Calculated properties

Formula	Symmetry	Case	Method	Remark	ΔE_f [eV/atom]
ScSb5Se6Te3	Cm	-	r2SCAN+D3(BJ)	-	-0.51
AgPd3Te	P21/m, monoclinic	-	r²SCAN	-	-0.21
Ca3O8Sn2Sr	Amm2, orthorhombic	-	HSE	-	-2.43
Ge2Hf3	P4/mbm, tetragonal	-	r²SCAN	-	-0.76
Ag2GaSnSr	Imm2, orthorhombic	-	BLYP	doubtful: it includes the strain energy of another functional's geometry	-0.30
Pd2SnTi	I4/mmm, tetragonal	-	PET-OMat-S (machine-learned potential)	-	-0.61
AlCoTa4	P4/mcc, tetragonal	-	DFT-LDA	doubtful: it includes the strain energy of another functional's geometry	-0.19
HgMgSeTe	Pm, monoclinic	-	WC	-	-0.61
In4La5Sr	P4/mmm, tetragonal	-	HSE	doubtful: it includes the strain energy of another functional's geometry	-0.47
Mo8Nb3W	Immm, orthorhombic	-	r²SCAN	-	-0.09
Li3Lu3S5Se	Cm, monoclinic	-	GGA-PBEsol	-	-1.85
CS3Sc4	Cmmm, orthorhombic	-	DFT-LDA	doubtful: it includes the strain energy of another functional's geometry	-1.84
Ge2N4Si	R3m, rhombohedral	-	r2SCAN+D3(BJ)	doubtful: it includes the strain energy of another functional's geometry	-0.43
Al6P5Sb	C2	-	MACE-MPA-0+D3(BJ) (machine-learned potential)	-	-0.48
C3Ge2	Cm, monoclinic	-	GGA-PBEsol	-	0.63
Ag2As5Ge4P	P1, triclinic	-	r²SCAN	-	0.01
Cd5S3Se2	Immm, orthorhombic	-	GGA-PBEsol	-	-0.51
Ti6CrMn3Ir2	Amm2	-	GGA-PBEsol	-	-0.53
MnTa2W	P4/mmm, tetragonal	-	MACE-MPA-0 (machine-learned potential)	-	-0.16
InGaNb2O8	P2	-	DFT-LDA	doubtful: it includes the strain energy of another functional's geometry	-2.62
Ti2GeN	P63/mmc	-	HSE	-	-1.27
HgS2TeZn2	P3m1, trigonal	-	GGA-PBEsol	-	-0.44
Al4Ge2LaNi	R-3m, rhombohedral	-	r2SCAN+rVV10	-	-0.57
AsSZr	Immm, orthorhombic	-	r²SCAN	-	-1.44
SSeW	Cm, monoclinic	-	DFT-LDA	doubtful: it includes the strain energy of another functional's geometry	-0.80
La2LuO4Te2Y	Amm2, orthorhombic	-	r²SCAN	-	-3.23
Co10Ir3Rh3	C2, monoclinic	-	PET-OMat-S (machine-learned potential)	-	0.05
Ti5In4Al	P4/mmm	-	r²SCAN	-	-0.30
SrZn2GeSi	I4mm	-	HSE	doubtful: it includes the strain energy of another functional's geometry	-0.34
Hf3S6Te4Zr2	Cm, monoclinic	2D sheet, 1 layer	MACE-MPA-0 (machine-learned potential)	doubtful: it includes the strain energy of another functional's geometry	-1.28
CeInPt	P-62m, hexagonal	-	r²SCAN	doubtful: it includes the strain energy of another functional's geometry	-1.02
BPt2	P63/mmc, hexagonal	-	PET-OMat-S (machine-learned potential)	-	-0.19